Calculated properties

Calculations on RbPb2F5 in I4/mcm, No. 140 with HSE06 yield a theoretical band gap of 5.23 eV.